DFT results

With harmonic transition-state theory on r²SCAN+rVV10//rev-vdW-DF2, we obtain for HCHO* → HCO* + H* on Ru(0001) at a MeCp precoverage of 1.9 nm⁻² (lateral cell area: 1.59 nm²) (remark: the same calculation in rev-vdW-DF2 missed its lab check on clean surfaces' barriers; any barrier to entering the layer is left out) a log10(sr) at 300 °C, with sr the reactive sticking coefficient without blocking by the layer of 0.0. Calculations on the reaction Rh(EtCp)(cod)* → Rh(cyclo[CCH2CH2CHCHCH2CH2CH])(EtCp)* + H* on Rh(211) precovered with 1.1 (EtCp) per nm² (1.78 nm² cell, cod: 1,5-cyclooctadiene) with harmonic transition-state theory on rev-vdW-DF2 (remark: this method missed its lab check on clean surfaces' barriers; DFT didn't follow the whole path; may be too fast, as any rise to the separated fragments isn't counted) yield a log10(sr) at 300 °C, with sr the reactive sticking coefficient without blocking by the layer of 0.0. With harmonic transition-state theory on rev-vdW-DF2, we obtain for the reaction MoCp2Cl2* → Mo(cyclo[CCHCHCHCH])CpCl2* + H* on Mo(110) precovered with 5.7 CH3 per nm² (lateral cell area: 1.75 nm²) (remark: this method missed its lab check on clean surfaces' barriers; any barrier to entering the layer is left out; may be too fast, as any rise to the separated fragments isn't counted) a log10(sr) at 300 °C, with sr the reactive sticking coefficient without blocking by the layer of 0.0. Calculations on the reaction Co(iPr-dad)2* → Co(iPr-dad)* + iPr-dad* on Co/Si-terminated CoSi(100) precovered with 3.8 I per nm² (1.56 nm² cell, iPr-dad: 1,4-diisopropyl-1,4-diazabutadiene) with harmonic transition-state theory on r²SCAN+rVV10//rev-vdW-DF2 (remark: the same calculation in rev-vdW-DF2 missed its lab check on clean surfaces' barriers; the barrier may be too high, as the path starts above the reactants' lowest state; the search may have missed a lower arrangement of the layer; a lower path may have been missed; any barrier to entering the layer is left out; DFT didn't follow the whole path; the slab's lower magnetic state isn't used; may be too fast, as any rise to the separated fragments isn't counted) yield a log10(sr) at 300 °C, with sr the reactive sticking coefficient without blocking by the layer of -2.5. Calculations on the reaction Ir(CH2CHCHCH2)(Cp)* → Ir(Cp)* + CH2CHCHCH2* on Ir(211) precovered with 7.7 NH per nm² (lateral cell area: 1.82 nm²) with harmonic transition-state theory on RPBE//rev-vdW-DF2 (remark: the barrier may be too high, as the path starts above the reactants' lowest state; any barrier to entering the layer is left out; may be too fast, as any rise to the separated fragments isn't counted) yield a log10(sr) at 300 °C, with sr the reactive sticking coefficient without blocking by the layer of -15.4. Calculations on the reaction Ru(Me-amd)2(CO)2* → Ru(CH3NC(CH3)NCH2)(Me-amd)(CO)2* + H* on Al-terminated RuAl(100) precovered with 2.5 CH3 per nm² (1.61 nm² cell, Me-amd: N,N'-dimethylacetamidinate) with harmonic transition-state theory on RPBE//rev-vdW-DF2 (remark: the barrier may be far too high, as the path may not begin at the reactant's lowest pose; any barrier to entering the layer is left out; may be too fast, as any rise to the separated fragments isn't counted) yield a log10(sr) at 300 °C, with sr the reactive sticking coefficient without blocking by the layer of -22.1. Calculations on the reaction SiH2I2* → SiH2I* + I* on Si-terminated CoSi2(111) precovered with 6.3 CH2CHCH2 per nm² (1.12 nm² cell) with harmonic transition-state theory on RPBE//rev-vdW-DF2 (remark: the surface itself rearranges; the search may have missed a lower arrangement of the layer; a lower path may have been missed; no saddle, and the path may rise further) yield a log10(sr) at 300 °C, with sr the reactive sticking coefficient without blocking by the layer of -30.6.